We ran TASK on a neutral Rh-on-Hf antisite in Hf2RhAl3 in R-3m (24-atom cell) and found that its density of states within about 0.4 eV of the Fermi level is 0.523 states/eV per atom.
When S_O (next to 2 Hf and 1 W) in Hf2WTiO8 in No. 5 (substitution level 1/24) is calculated with r2SCAN meta-GGA (remark: doubtful: the cells may differ in a second way, such as a distortion that only some of them made, so their differences needn't come from the stated change), the density of states within about 0.4 eV of the Fermi level is 0.243 states/eV per atom, the spin polarisation near the Fermi level is 75.65 % and the largest spin moment on one atom is 1.092 μB.
When Pb substituting for Sb in Pd6SiSb2 in P31m (1 in 12) is calculated with r²SCAN+rVV10, the density of states within about 0.4 eV of the Fermi level is 0.307 states/eV per atom.
We ran WC on neutral V_Ti in TiZrCN in No. 160 (28-atom simulation cell) and found that its density of states within about 0.4 eV of the Fermi level is 0.217 states/eV per atom.
When BaCaNi2Si2 in No. 99 is calculated with DFT-LDA, the density of states within about 0.4 eV of the Fermi level is 0.714 states/eV per atom.
When F_N in V3Ga2N in No. 213 (substitution level 1/4) is calculated with DFT (PBEsol), the density of states within about 0.4 eV of the Fermi level is 0.714 states/eV per atom.
We ran HSE06 hybrid DFT on neutral Cu_Pd in La5PdCu2 in No. 69 (32-atom simulation cell) and found that its density of states within about 0.4 eV of the Fermi level is 0.975 states/eV per atom.
We ran r2SCAN meta-GGA on Ru_Co in CoPdGe4 in No. 166 (substitution level 1/4) and found that its density of states within about 0.4 eV of the Fermi level is 0.344 states/eV per atom.